Calculated properties

When the overall ALD reaction Mo(CH₂CHCH₂)₄(g) + 12 H₂O(g) → Mo(s) + 12 CO(g) + 22 H₂(g) is calculated with optB88-vdW//rev-vdW-DF2 (remark: this method missed its lab check, putting depositions too far uphill), the reaction energy from total electronic energies is 18.34 eV, the thermodynamic driving force as ΔG of reaction at 200 °C, each gas at 1 bar is 0.37 eV, the thermodynamic driving force as ΔG of reaction at 300 °C, each gas at 1 bar is -2.40 eV and the thermodynamic driving force as ΔG of reaction at 400 °C, each gas at 1 bar is -5.22 eV.